crystal, symmetry, system, theory, remark, result
rutile GeO2 (P42/mnm) with Mo on 6.25% of the Ge sites (2.2×10²¹ cm⁻³), -, "periodic array of neutral dopants, at the undoped r2SCAN lattice, no spin-orbit coupling", HSE06 on r²SCAN geometries, not checked against measurements; one dopant per cell can't show mixed charge states, number of free carriers per dopant in the host's bands 0.00
gas-phase dissociative ionization e⁻ + NbCl5(SMe2) → NbCl4(SMe2) + Cl⁺ + 2 e⁻, -, -, B2GP-PLYP-D3(BJ)//ωB97X-D3(BJ), not checked against measurements, thermochemical threshold energy at 0 K 15.90 eV
Ga-Zn-O in the amorphous phase (Ga:Zn at. ratio 1:1), -, "O atom (bonded to 2 Ga and 1 Zn; 2.83 Å from the defect) at an O vacancy holding one H (charge -1; as H on metal; the missing O was bonded to 1 Ga and 2 Zn; nearest metals Zn at 1.5 Å, Zn at 2.1 Å, Ga at 2.7 Å, Ga at 2.9 Å and Ga at 3.4 Å)", HSE06 on r²SCAN geometries, such values missed their lab check; a learned potential made the glass; metals trap two of the electrons, quadrupole coupling C_Q of ¹⁷O 4.55 MHz
Si–Ge bond cleavage in Si(GeH3)3-GeH3 (a cluster model of SiGe) by aqueous F⁻ in the presence of NH4⁺, -, "3 further explicit waters, etchant at 1 mol/L, its parts already together, associative path", PBE0-D3(BJ)/SMD//B3LYP-D4, this method missed its lab check, "Gibbs energy of the reactant complex relative to the separated reactants (25 °C) 24.7 kJ/mol; Gibbs energy of the first transition state relative to the separated reactants (Si-F forms, 25 °C) 82.7 kJ/mol; Gibbs energy of the first intermediate relative to the separated reactants (adduct, 25 °C) 69.6 kJ/mol; Gibbs energy of the second transition state relative to the separated reactants (Si-Ge breaks, 25 °C) 104.5 kJ/mol; Gibbs energy of the second intermediate relative to the separated reactants (with the bond broken and a new group on the center, 25 °C) 96.2 kJ/mol; Gibbs energy of the third transition state relative to the separated reactants (2 H transfers, 25 °C) 130.3 kJ/mol"
bare monoclinic ZrO2(-111), -, "reaction Zr(OiPr)* + iPrOH(g) → Zr(OiPr)2* + H* (on O) at a top Zr atom (originally bonded to 6 O), 1.33 nm² cell", ωB97M-V//r²SCAN+rVV10, not checked against measurements, reaction energy of the ligand's uptake -1.79 eV
a free-standing (111) film of 6 cation layers cut from polar orthorhombic (Pca21) HfO2, -, "polar axis c, 1×2 cell, with 2 × (OH⁻ added on the positive face and H⁺ added on the negative face), doped with 2 Al for Hf and 1 O vacancy per 90 Å² cell, dopants in the outermost cation layer at the polarization's negative face", r²SCAN+rVV10, not checked against measurements; includes a lasting rearrangement of the host; sensitive to the arrangement of H; the k-mesh can miss a band edge, ionisation energy (polarization's positive face) 6.51 eV; ionisation energy (polarization's negative face) 6.23 eV; electron affinity (polarization's positive face) 2.08 eV; electron affinity (polarization's negative face) 1.81 eV; calculated band gap (counting any surface states) 4.43 eV
zinc-blende GaP, F-43m, "N on P's site next to S on P's site, charge +1, atom: S with 4 Ga at 2.43 to 2.52 Å, part of the defect", PBEsol ΔSCF on r²SCAN geometries, "such values missed their lab check, which had only other elements; one k-point can split like atoms by about 0.3 eV", core-level S 2p binding-energy shift (relative to S on P's site at charge +1) -0.08 eV
Ga2O3 (amorphous), -, "Ga atom (neighbours O at 1.81, 1.85, 1.88 and 1.92 Å; nearest metal Ga at 2.99 Å; 1.99 Å from the defect) at an O vacancy (charge +2; the missing O was bonded to 3 Ga; nearest metals Ga at 2.0 Å, Ga at 2.2 Å, Ga at 2.6 Å, Ga at 3.1 Å and Ga at 3.4 Å)", DFT-r2SCAN, "not checked against measurements; a learned potential made the glass; without the cell's charged background, about 0.2 eV higher per unit of positive charge; with the core hole its sign may differ", initial-state Ga 1s binding-energy shift (relative to its element's mean in the defect-free film) 0.60 eV; initial-state Ga 1s binding-energy shift (relative to the same atom without the defect) 0.88 eV
bare NiAl(110), -, "ordered monolayer of the thiol C6H5F9S (R-SH → RS* + ½ H2, R = 1H,1H,2H,2H-perfluorohexyl), 2.89 molecules per nm², 1 per cell", rev-vdW-DF2, -, number of gauche bonds in the tails 0 per cell; mean number of bonds to the surface 3 per molecule; mean bond length from the molecule's S to the surface's Ni 2.28 Å; bond length from the molecule's S to the surface's Al 2.63 Å
the gas-phase protolysis ScCp2Cl + N2H4 → Sc(NH2NH)CpCl + CpH, -, -, transition-state theory with Eckart tunneling on r²SCAN-D4//ωB97X-D3(BJ), the same calculation in ωB97M-V missed its lab check on rates, "log10 of the rate constant in cm³ molecule⁻¹ s⁻¹ (100 °C, high-pressure limit) -19.1; log10 of the rate constant in cm³ molecule⁻¹ s⁻¹ (200 °C, high-pressure limit) -18.3; log10 of the rate constant in cm³ molecule⁻¹ s⁻¹ (300 °C, high-pressure limit) -17.7; log10 of the rate constant in cm³ molecule⁻¹ s⁻¹ (400 °C, high-pressure limit) -17.2"
Ir(CH2CHCH2)3* → Ir(CH2CHCH2)2* + CH2CHCH2* on Ir(211) precovered with 5.5 H atoms/nm², -, 1.82 nm² cell, rev-vdW-DF2, -, Ir-C distance in the transition state (breaking bond) 2.40 Å; magnitude of the transition state's imaginary frequency (rigid slab) 113 cm-1; net Bader charge on the adsorbate in the transition state -0.20 e; zero-point correction to the forward barrier -0.02 eV
alpha-quartz SiO2, P3221, "Hf on Si's site next to Sn on Si's site, charge -1, spin 1/2, about C1 symmetry", r²SCAN on HSE06 geometries, "a lower, rearranged state exists", net spin on all the Hf atoms 0.00 electrons; net spin on all the O atoms 0.53 electrons; net spin on all the Si atoms 0.01 electrons; net spin on all the Sn atoms 0.45 electrons